Computed values

Calculations on a neutral interstitial H atom in RbO<sub>8</sub> (P4/mmm) (36-atom supercell) with DFT-LDA yield an electronic density of states near the Fermi level (within about 0.4 eV) of 0.382 states/eV per atom.
With r2SCAN meta-GGA, we obtain for Ca<sub>2</sub>Pt<sub>4</sub>ZnSn<sub>3</sub> (P-4m2) an electronic density of states near the Fermi level (within about 0.4 eV) of 0.486 states/eV per atom.